formula, method, remark, result
amorphous Zn18.7Ge9W7.5Ga2.2O62.5, r2SCAN+rVV10, a learned potential made the glass, ρ 5.520 g/cm^3; modulus of elasticity 65.1 GPa; average number of nearest neighbors per cation 4.46; bond length averaged over all bonds 1.895 Å; formation energy E_f -1.86 eV/atom
amorphous Sb40Se55Te5, r2SCAN+rVV10, a learned potential made the glass, ρ 5.259 g/cm^3; modulus of elasticity 18.4 GPa; mean coordination number ⟨r⟩ 2.56; bond length averaged over all bonds 2.666 Å; formation energy E_f -0.182 eV/atom
non-crystalline Ta-Ba-O (cation ratio Ta:Ba = 80:20), r2SCAN+rVV10, a learned potential made the glass, ρ 7.183 g/cm^3; modulus of elasticity 76.5 GPa; average number of nearest neighbors per cation 6.23; bond length averaged over all bonds 2.194 Å; formation energy E_f -3.14 eV/atom
amorphous Sb32Ge6Se62, r2SCAN, a learned potential made the glass, ε(0) 20.2
amorphous Ta15.7Ti11.6Bi4.1O68.6, r2SCAN+rVV10, a learned potential made the glass, ρ 6.613 g/cm^3; modulus of elasticity 84.7 GPa; average number of nearest neighbors per cation 5.54; bond length averaged over all bonds 1.992 Å; formation energy E_f -2.94 eV/atom
amorphous arsenic-sulfur (54 at.% As and 46 at.% S), a learned potential, -, ρ 3.334 g/cm^3; atomic number density 36.37 atoms/nm³; average coordination 2.543
amorphous Si19.2Y14Ca3.7O63.1, r2SCAN with HSE06's shift, a learned potential made the glass, calculated Tauc gap 6.32 eV; refractive index at a wavelength of 633 nm 1.730
amorphous Si54K30B8Na8 oxide, r2SCAN+rVV10, a learned potential made the glass, bond length averaged over all bonds 2.183 Å; formation energy E_f -2.74 eV/atom